DFT results

When YScCu2 [Fm-3m] is calculated with DFT (r2SCAN), the net magnetization is 0.0 μ_B/atom.
When bismuth chromite (BiCrO3) [R3c] is calculated with DFT (r2SCAN), the E_f is -1.8 eV atom⁻¹.
We ran DFT (r2SCAN) on HgTa4S8 [P63/mmc] and found that its E_f is -1.1 eV atom⁻¹.
We ran DFT (r2SCAN) on RbAuSn15Te15 [P1] and found that its bulk modulus B_0 is 23 GPa.
When MgCdBe2S4 [P21] is calculated with DFT (r2SCAN), the net magnetization is 0.0 μ_B/atom.
We ran r²SCAN+rVV10 on a (1 1 0)-oriented KMoO3 surface [Pm-3m] and found that its work function Φ is 4.4 eV.
When Na3Dy4CuPd24O32 [Imm2] is calculated with DFT (r2SCAN) (remark: 4f levels left out), the calculated band gap is 0.0 eV.
When CaCu2Te2 [P-3m1] is calculated with hybrid DFT (HSE06), the calculated smallest valence-to-conduction band separation at the same k-point is 2.23 eV and the calculated band gap with SOC is 1.61 eV.
We ran RPBE on Ba9Ge3N10 [P63/m] (compare: mixture) and found that its RPBE band gap is 0.31 eV.
We ran DFT (r2SCAN) on a (01-12)-oriented BaPbScTaO6 surface [R3m] and found that its specific surface energy is 1.1 J/m².
When TlAl7Cr7SnSb8O48 [P1] is calculated with r²SCAN+U, the E_f is -2.2 eV atom⁻¹.
We ran hybrid DFT (HSE06) on Cd2ZnTe3 [Cc] and found that its calculated smallest valence-to-conduction band separation at the same k-point is 1.76 eV.